First-principles data

Compound & Symmetry & Case & Method & Result & experiment \\
\hline
monoclinic Cs2BF3(BF4)2 & C2 & - & DFT-PBEsol & density 2.50 g/cm³ & - \\
KInBr4 & Pnna & - & r2SCAN+rVV10 & theoretical band gap 3.38 eV & - \\
SmZrSb & I4/mmm & - & DFT (r2SCAN) & bulk modulus 80 GPa & - \\
KMoF4 & Fdd2 & - & a study of an altermagnet's splitting in HSE06 (with r2SCAN's k-mesh correction) & mean altermagnetic splitting in HSE06 0.009 eV & - \\
Ba3Ga4Ge2H4 & P3m1 & - & DFT (r2SCAN) & volume 19.9 Å³ per atom & - \\
trigonal Ca2TiF6 & P-3m1 & - & hybrid DFT (HSE06) & theoretical least direct gap 3.31 eV & - \\
monoclinic LuCuS2 & P2/m & - & hybrid DFT (HSE06) & theoretical band gap 2.15 eV & - \\
rhombohedral Fr3InCl6 & R-3c & - & r2SCAN+rVV10 & theoretical band gap 4.21 eV & - \\
KCuTe & P63/mmc & - & DFT-PBE & net moment 0.00 μB per atom & - \\
LiH2PO4·H2O & P21 & - & r2SCAN+D4 & volume 8.8 Å³ per atom & - \\
orthorhombic TlCuTiSe3 & Cmcm & - & hybrid DFT (HSE06) & energy of formation -0.82 eV per atom & - \\
2H-AuAlO2 & - & - & r2SCAN+rVV10 & bulk modulus 201 GPa & - \\
orthorhombic ThPb & Amm2 & - & DFT (r2SCAN) & density 11.78 g/cm³; energy above competing phases 80 meV/atom; cohesive energy 4.78 eV/atom; states at Fermi level 0.71 per eV per atom & ThPb (tetragonal, related to α-ThSi2, I41/amd): density = 12.51 g/cm³ (X-ray density, X-ray powder diffraction) \\
monoclinic La4N2Se3 & C2/c & - & DFT (r2SCAN) & volume 25.6 Å³ per atom & - \\
Nb2V4ZnAl & P4/mmm & - & DFT (r2SCAN) & density 6.51 g/cm³; cohesive energy 4.75 eV/atom; states at Fermi level 1.06 per eV per atom & - \\
hexagonal CsFe2O4 & P-62c & - & DFT (r2SCAN) & theoretical least direct gap 0.49 eV & - \\
rhombohedral Cs3W2I9 & R3m & - & r2SCAN+rVV10 & volume 41.1 Å³ per atom & - \\
cubic Ru2NbIn & Fm-3m & - & DFT (r2SCAN) & energy of formation -0.37 eV per atom & - \\
rhombohedral Tl3SeF & R3c & - & vdW-DF-cx & density 8.60 g/cm³ & - \\
monoclinic K2WF7 & P21 & element: K & r2SCAN+U & theoretical band gap once filled with K 4.04 eV & - \\
tetragonal SrMnAsF & P4/nmm & transition: Néel & r2SCAN fit to orders & Curie-Weiss temperature by the fit to orders -2492 K; magnon bandwidth by the fit to orders 161 meV; magnon speed by the fit to orders 31.3 km/s & - \\
orthorhombic Cs3Hg2Cl7 & Amm2 & - & hybrid DFT (HSE06) & theoretical least direct gap 3.87 eV; density 4.34 g/cm³; energy above competing phases 33 meV/atom & - \\
rhombohedral Fe9Ge3O16 & R3m & - & DFT (r2SCAN) & energy of formation -1.58 eV per atom & - \\
hexagonal UZn3P3 & P63/mmc & - & DFT-PBE & largest atomic moment 2.28 μB; magnetisation 0.25 T; size of the spin polarisation at Fermi level 76 %; lead of parallel spins over the best other order 0.0 meV per magnetic atom & - \\